Within HSE06, Fr₂GaAlSe₄ (C2, no. 5) is found to have a calculated smallest direct band-gap energy Eg,dir of 3.46 eV, a calculated band gap including spin-orbit coupling of 3.43 eV and a calculated direct band gap with SOC of 3.45 eV.
PbNbF₇ (P2₁/m, no. 11) was studied in r²SCAN, where its calculated smallest direct band-gap energy Eg,dir equals 4.89 eV and its calculated band gap including spin-orbit coupling equals 4.66 eV.
MgSn2Br6 (C2/m) was studied in HSE06, where its calculated smallest direct band-gap energy Eg,dir equals 3.37 eV, its calculated band gap including spin-orbit coupling equals 3.21 eV and its calculated direct band gap with SOC equals 3.29 eV.
Bi2MnS4 (Fd-3m) was studied in HSE06, where its calculated smallest direct band-gap energy Eg,dir equals 2.63 eV and its calculated band gap including spin-orbit coupling equals 1.84 eV.